We ran r²SCAN+rVV10 on a Se vacancy with added 2 H near the interface of amorphous Al2O3 on monolayer WSe2 (1.6 Å into the monolayer WSe2 from interface 1) (remark: one site in one model; includes a wider rearrangement of the stack; not checked against measurements) and found that its binding energy (positive if bound) relative to 2 separate atoms of interstitial H 0.4 Å into the amorphous Al2O3 (Fermi level at the VBM of monolayer WSe2) is -0.35 eV, its binding energy (positive if bound) relative to 2 separate atoms of interstitial H 0.4 Å into the amorphous Al2O3 (Fermi level at mid-gap of monolayer WSe2) is 0.12 eV and its binding energy (positive if bound) relative to 2 separate atoms of interstitial H 0.4 Å into the amorphous Al2O3 (Fermi level at the CBM of monolayer WSe2) is 1.18 eV. We ran G0W0@ωB97X-D3(BJ)//ωB97X-D3(BJ) on gaseous PH2(SH) (name: (sulfanyl)phosphine) and found that its binding energy of occupied level 1, counted from the highest, with levels of like energy grouped is 10.0 eV, its binding energy of occupied level 2, counted from the highest, with levels of like energy grouped is 10.1 eV, its binding energy of occupied level 3, counted from the highest, with levels of like energy grouped is 13.1 eV, its binding energy of occupied level 4, counted from the highest, with levels of like energy grouped is 14.2 eV, its binding energy of occupied level 5, counted from the highest, with levels of like energy grouped is 14.4 eV and its binding energy of occupied level 6, counted from the highest, with levels of like energy grouped is 20.0 eV. We ran r²SCAN ΔSCF on r²SCAN+rVV10 geometries on a surface O atom (bonded to 2 Al, and to Al of the adsorbate; level with the adsorbate-free surface's top heavy atom) beside the adsorbed product of the step O-AlMeCl* + O3 → O-AlCl(OOOMe)* (earlier: AlMe2Cl monomer binds at O-H and loses Me as CH4) on α-Al2O3 (0001) (hydroxylated, bridging OH: 15.3 nm⁻²) (coverage 0.73 per nm²) (remark: its lab check passed, but had no case like this; the product may have lower forms) and found that its binding energy Eb of the oxygen 1s level with respect to the vacuum level of the surface without adsorbates (calibrated to one measured line) is 534.10 eV, its O 1s chemical shift referenced to the substrate's own O 1s line is -0.14 eV, its initial-state component of the O 1s binding energy shift with respect to the substrate line is -0.55 eV and its O 1s final-state shift vs. the substrate line is 0.41 eV. We ran r2SCAN on an In atom (bonded to 6 O; 2.67 Å from the defect) at interstitial H (charge +1; as a hydroxyl; nearest metals Zn at 2.4 Å, Ga at 2.4 Å, In at 2.4 Å, Zn at 2.6 Å and In at 2.7 Å) in amorphous multicomponent oxide with In, Ga and Zn cations in a mole ratio of 2:1:3 (remark: not checked against measurements; a learned potential made the glass; includes a lasting rearrangement of the glass; without the cell's charged background, about 0.2 eV higher per unit of positive charge; with the core hole its sign may differ) and found that its initial-state indium 1s core-electron binding energy minus its mean value in the film without defects is -0.06 eV and its defect-induced initial-state shift in the In 1s binding energy of the same atom is -0.26 eV. We ran r2SCAN on a vacancy of Zr in ZrSiO4 in I41/amd (net spin 2 μB at charge +2 and 1 μB at charge +1) (remark: the spin is unsure; this method missed its lab check) and found that its charge-state transition level (+/2+) referenced to the VBM is 0.09 eV and its charge-state transition level (+/2+) under the CBM is 5.14 eV. When OSi2≡Si• centre near the SiO2 interface on Si(001) (model 3) (0.7 Å into the Si from interface 2, total charge 0, reaction: Si• + HF → Si-F + H) is calculated with r2SCAN (remark: one path at one site in one model; not checked against measurements), the ΔE(∞), reactants and products each at infinite separation is 0.16 eV. We ran transition-state theory on r²SCAN+rVV10 with PBEsol's prefactor on a single Ti adatom at a densely packed step edge of Ta(110) (remark: this method missed its lab check on barriers; functionals disagree on its spin; the slab's magnetism may be an artefact; the prefactor is assumed, and may be tenfold off) and found that its push-out rate per path for descending the step at 25 °C is 200 s⁻¹, its push-out rate per path for descending the step at 100 °C is 21000 s⁻¹, its push-out rate per path for descending the step at 250 °C is 4.2e+06 s⁻¹ and its push-out rate per path for descending the step at 400 °C is 8.1e+07 s⁻¹. When Be on Al's site in NbAl3 in I4/mmm (the lowest of the inequivalent sites) is calculated with PBEsol on r²SCAN geometries (remark: not checked against measurements), the heat of solution of beryllium (references: bulk Be and bulk Al) is 0.72 eV. We ran optB86b-vdW on r²SCAN geometries on vacancy-mediated Re diffusion in TaSi2 in P6222, #180 (on Ta's site, paired with a vacancy of Ta) (remark: the same calculation in r2SCAN missed its lab check; an upper bound) and found that its activation energy of diffusion at a fixed vacancy concentration is 5.31 eV. When the band of the O-H stretch of hydrogen-bonded OH bonded to Si (the lower in wavenumber of 2 such; one mode per cell) at the reacting site before the step O-H* + SiMe3(NC4H8) → O-SiMe2(NC4H8)* + CH4 on a-SiO2 surface at a coverage of 4.1 OH/nm² (1.5 nm² cell) is calculated with r²SCAN+rVV10 (remark: such values missed their lab check in r2SCAN+rVV10; one small patch, and a learned potential made the glass; rough for a hydrogen-bonded group), the band position with Morse anharmonic correction is 3277 cm-1. When Co substituting for Sc at the Σ11 (113)[1-10] symmetric tilt grain boundary of L1₂ Al3Sc (0.9 solute atoms per nm²) is calculated with r2SCAN (remark: not checked against measurements), the segregation energy at the most favourable site relative to the corresponding bulk Al3Sc site, negative if bound is -1.11 eV. We ran rev-vdW-DF2 on the dissociation of adsorbed Si3H8 into adsorbed SiH3SiH2 and SiH3 on Si-terminated NiSi2(111) with 8.7 preadsorbed Cl atoms per nm² (1.15 nm² cell) (remark: this method missed its lab check on clean surfaces' barriers; the surface itself rearranges; the layer rearranges into a higher form than its reference, and a lower one may exist; an adsorbed state may be short-lived; no saddle, and the path may rise further) and found that its energy of the highest point on the proposed reaction path with respect to the isolated adsorbed products is 1.41 eV. We ran r²SCAN ΔSCF on r²SCAN+rVV10 geometries on a C atom (in C6H18HfN3; bonded to 3 H and N; one of 6 alike) of the adsorbed product of the step Hf(NMe2)4 → Hf(NMe2)3* + NMe2* on bare InP(110) (coverage 0.68 per nm²) (remark: not checked against measurements; the product may have lower forms) and found that its C 1s binding-energy shift relative to gas-phase Hf(NMe2)4 (C bonded to 3 H and N), averaged over 8 atoms of this kind is 0.03 eV, its ground-state (initial-state) contribution to the C 1s binding-energy shift relative to C bonded to 3 H and N in gaseous Hf(NMe2)4, averaged over 8 such atoms is 1.23 eV and its ΔEFS for C 1s relative to C bonded to 3 H and N in gaseous Hf(NMe2)4, mean of 8 such atoms is -1.20 eV. We ran HSE06 + one-dimensional multiphonon theory on Ag at the Ge position (Ag(Ge)) in tetragonal GeO2 (net spin 2 μB at charge -1 and 1 μB at charge -2) (remark: such values missed their lab check badly, and real capture can be far faster) and found that its direct multiphonon electron capture cross-section at 300 K, charge state -1 is 2.1e-16 cm², its direct multiphonon electron capture cross-section at 150 K, charge state -1 is 1e-16 cm², its direct multiphonon electron capture cross-section at 450 K, charge state -1 is 2.7e-16 cm², its nonradiative electron capture coefficient at 300 K, direct multiphonon emission, for a center initially in charge state -1 is 4.8e-09 cm³/s and its Eσ for electron capture near 300 K, initial charge state q = -1 is 0.02 eV. We ran r²SCAN ΔSCF on r²SCAN+rVV10 geometries on a Cl atom (no bond to the surface; accepting 5 H bonds from N) of reacted HCl (split into Cl (with no bond to the surface) and H (on N)) on GaN(10-10) with 1 ML of NH2 on Ga and 1 ML of H on N (1 ML = one per top-layer atom of that element) (coverage 1.01 per nm²) (remark: not checked against measurements; other products may be lower) and found that its EB(Cl 2p3/2) − EB(Cl 2p3/2, Cl bonded to H in HCl gas) is -6.03 eV, its Cl 2p3/2 binding-energy shift excluding final-state relaxation, relative to Cl bound to H in gaseous HCl is -3.36 eV and its screening contribution to the Cl 2p3/2 binding energy shift with respect to Cl bound to H in gaseous HCl is -2.67 eV. We ran DD-PBE0 on HSE06 geometries on the La–Y complex (La(Hf)–Y(Hf)) in o-HfO2 in Pca21, #29 (charge -1, spin 1/2, about C1 symmetry, nucleus: Hf with 7 O at 2.03 to 2.27 Å, 2.06 Å from the atom with the most spin) (remark: this charge is never the stable one; the electron may be partly the host's own; the isotropic part lacks core polarization) and found that its isotropic component of the ¹⁷⁷Hf hyperfine tensor is -24.4 MHz and its axial part (A∥ − A_iso)/2 of the ¹⁷⁷Hf hyperfine tensor is -0.73 MHz. We ran HSE06 ΔSCF on r²SCAN+rVV10 geometries on a surface Zn atom (bonded to 4 O; 1.3 Å below the adsorbate-free surface's top heavy atom) beside the adsorbed product of the step OH* + N2H4 → NHNH2* + H2O on hydroxyl-terminated wurtzite ZnO(0001) with bridging OH at a surface density of 5.6 nm⁻² (coverage 0.92 per nm²) (remark: the slab has an unscreened polarization field; the slab's own field lowers the top's lines by roughly 0.2 eV against the substrate's; its calibration, in a metal, may not carry over; the product may have lower forms) and found that its binding energy Eb of the zinc 2p3/2 level with respect to the vacuum level of the surface without adsorbates (calibrated to one measured line) is 1024.86 eV. We ran r²SCAN+rVV10 on the reaction Zr-O + CH3OH → Zr-OCH3 + H-O of one molecule with one Zr-O bond in amorphous ZrO2 network (lowest found in a search over such bonds) (remark: this method missed its lab check on reaction energies; a learned potential made the glass; the search is unsure in glasses with a metal; the attacked bond doesn't fully break) and found that its reaction energy relative to the gas-phase molecule and the pristine glass (negative = exothermic) is -0.40 eV. We ran HSE06 ΔSCF on r²SCAN+rVV10 geometries on a Cl atom (bonded to Mo, and to La of the surface) of intact adsorbed MoO2Cl2 on bare hexagonal La2O3(0001) (coverage 0.83 per nm²) (remark: its lab check passed, but had no case like this; a little less sure, as it converged slowly) and found that its binding energy Eb of the chlorine 2p3/2 level with respect to the vacuum level of the surface without adsorbates (calibrated to one measured line) is 203.30 eV. We ran transition-state theory with Eckart tunneling on r²SCAN-D4//ωB97X-D3(BJ) on the gas-phase ligand exchange PtH2(MeCp)(CH3) + BH3 → PtH3(MeCp) + BH2CH3 (remark: not checked against measurements) and found that its log10 k_HPL at 100 °C (k in cm³/molecule/s) is -19.8, its log10 k_HPL at 200 °C (k in cm³/molecule/s) is -18.4, its log10 k_HPL at 300 °C (k in cm³/molecule/s) is -17.5 and its log10 k_HPL at 400 °C (k in cm³/molecule/s) is -16.8. We ran r2SCAN on diffusion of interstitial Cl in MoP in P-6m2, #187 (on the way Cl takes a site of P and pushes that atom out, at the highest saddle for diffusion in three dimensions, Cl next to 3 P and 4 Mo, host P displaced off the lattice sites) (remark: rough, from a coarse k-mesh) and found that its V_rel is 22.1 Å3. We ran HSE06 on an added Al atom (bonded to 5 O at 1.81 to 2.00 Å; 1.3 Å into the amorphous In3GaZn2O8 from the interface) at Al on In's site with added H (charge +1; 0.6 Å into the amorphous In3GaZn2O8 from the interface) in a stack of amorphous HfO2 film on amorphous In3GaZn2O8 (remark: one small model of the interface) and found that its ground-state intrinsic atomic orbital (IAO) charge on the aluminum atom is 1.19 e. When an O atom (bonded to 1 Ga and 2 Zn; to 1 In, 1 Ga and 2 Zn without the defect; 2.88 Å from the defect) at an O vacancy (charge 0; the missing O was bonded to 1 In, 1 Ga and 2 Zn; nearest metals In at 1.5 Å, Zn at 1.8 Å, Ga at 2.0 Å, Zn at 2.5 Å and Ga at 3.6 Å) in amorphous In-Ga-Zn oxide (In:Ga:Zn = 1:3:2) is calculated with r2SCAN (remark: such values missed their lab check; a learned potential made the glass; the sign means little, as η is near 1), the ¹⁷O C_Q is 2.85 MHz and the electric-field-gradient (EFG) asymmetry η is 0.98. We ran r2SCAN on an In atom (bonded to 5 O and 1 H; to 5 O without the defect; 2.16 Å from the defect) at interstitial H (charge -1; as H on metal; nearest metals In at 1.9 Å, Zn at 2.0 Å, In at 2.2 Å, In at 3.0 Å and In at 3.4 Å) in amorphous In-Zn oxide (In:Zn = 1:1) (remark: such values missed their lab check, which had only other elements; a learned potential made the glass; usually not the lowest form at this charge; includes a lasting rearrangement of the glass) and found that its C_Q(¹¹⁵In) is -189 MHz and its electric-field-gradient (EFG) asymmetry η is 0.31. When gaseous IrO2(OH) (name: hydroxodioxoiridium) is calculated with binary-encounter-Bethe (BEB) theory on G0W0 levels//ωB97X-D3(BJ) (remark: not checked against measurements), the σ_max (total electron-impact ionization) is 10.1 Å² and the energy of the electron-impact ionisation cross-section maximum is 92 eV. We ran ωB97M-V//r²SCAN+rVV10 on the reaction Zr(Me2amd)2* + 2 F* → Zr vacancy + ZrF2(Me2amd)2(g) (Me2amd = N,N'-dimethylacetamidinate) at a top Zr atom (originally bonded to 6 F) on β-ZrF4(-111) surface (1.80 nm² cell) (remark: not checked against measurements) and found that its etch product desorption energy is 2.65 eV. When germanium-doped wurtzite ZnO (2.08% of the cation sites) with 2.08% compensating cation vacancies (stress-free, one quasi-random Zn46GeO48 cell) is calculated with r²SCAN+rVV10 (remark: not checked against measurements), the piezoelectric coupling coefficient kt^2 is 8.6 %. When Zn at the coincidence interface of Cu(111) with O-terminated α-quartz SiO2(0001) (one solute atom per 0.66 nm², matched at 4:1 surface cells, rotated by 0°, SiO2 strained by 2.8% and 2.8%) is calculated with RPBE (remark: the same calculation in r2SCAN missed its lab check; an idealized interface, with no sites tried inside the SiO2; the conductor would break within itself first; the bare oxygen-rich face may have a lower form), the change in Griffith work of interfacial separation per solute atom (Rice-Wang, negative if embrittling), solute on the copper fracture surface is -0.20 eV. When the Si–Zn complex (Si(As)–Zn(Ga)) in GaAs (charge -1, spin 1/2, about C3v symmetry, nucleus: As with 1 Zn at 2.43 Å and 3 Ga at 2.43 to 2.44 Å, 4.02 Å from the atom with the most spin, mean of 3 alike) is calculated with r²SCAN on HSE06 geometries, the quadrupole coupling constant e²qQ/h of ⁷⁵As is -52.2 MHz and the net unpaired spin inside the atomic Voronoi polyhedron is 0.035 electrons. We ran r2SCAN on monolayer AgBiP2Se6 in the CuInP2S6 structure (in a form with no polar shift, on the polar form's lattice) (remark: not checked against measurements; it has no polar well) and found that its energy relative to the polar phase is 0.02 meV per 10-atom cell. When a surface Cu atom (bonded to 2 H and O, and to C of the adsorbate; 0.7 Å below the adsorbate-free surface's top heavy atom) beside reacted AlEt3 (split into C4H10Al (on Cu and O) and C2H5O (with O from the slab, with no bond to the surface)) on clean (111)-oriented Cu2O surface (coverage 0.81 per nm²) is calculated with PBEsol ΔSCF on r²SCAN+rVV10 geometries (remark: its lab check passed, but had no case like this; another termination may be more stable; the surface is metastable, as it has a lower form; its calibration, in a metal, may not carry over; other products may be lower; less sure for a transition metal in a compound), the binding energy Eb of the copper 2p3/2 level with respect to the vacuum level of the surface without adsorbates (calibrated to one measured line) is 937.98 eV. When diffusion of the pair of substitutional Ni and a vacancy on Si sites along the (131) twin boundary in C54 TiSi2 (with a the shortest axis and c the longest) is calculated with r2SCAN (remark: not checked against measurements), the segregation energy referenced to the identical defect in bulk TiSi2 (negative values favor segregation) is -2.05 eV.